First-principles data

compound & case & theory & remark & result \\
\hline
a free-standing (110) film of 6 cation layers cut from tetragonal (P42/nmc) HfO2 & indexed on a 3.6 × 3.6 × 5.2 Å cell, with 2 × (O added as a peroxide) on each face per 26 Å² cell & HSE06 on r2SCAN+rVV10 geometries & not checked against measurements; the k-mesh can miss a band edge & ionisation energy (mean of both faces) 8.07 eV; electron affinity (mean of both faces) 3.15 eV; calculated band gap (counting any surface states) 4.93 eV \\
a free-standing (112) film of 8 cation layers cut from tetragonal (P42/nmc) Hf0.5Zr0.5O2 & indexed on a 3.6 × 3.6 × 5.2 Å cell, Hf and Zr in alternate planes, at -1.5% biaxial strain, bare & HSE06 on r2SCAN+rVV10 geometries & this method missed its lab check; the k-mesh can miss a band edge & ionisation energy (from the bulk band edge, face with the higher vacuum level) 7.94 eV; ionisation energy (from the bulk band edge, face with the lower vacuum level) 7.89 eV \\
freestanding ZrO$_2$ thin film with (111) surfaces and 5 cation layers derived from the cubic P-43m structure & at -6% biaxial strain, bare, held to its symmetry & r2SCAN+rVV10 & not checked against measurements; keeps its phase only while its symmetry is held; the k-mesh can miss a band edge & ionisation energy (polarization's positive face) 7.33 eV; ionisation energy (polarization's negative face) 7.51 eV; electron affinity (polarization's positive face) 3.13 eV; electron affinity (polarization's negative face) 3.31 eV; calculated band gap (counting any surface states) 4.20 eV \\